Computed values

hexagonal Nb3 O6 Sc1 (P6$_{3}$22, No. 182) was studied in HSE, where its calculated E$_{g}$^dir equals 2.05 eV.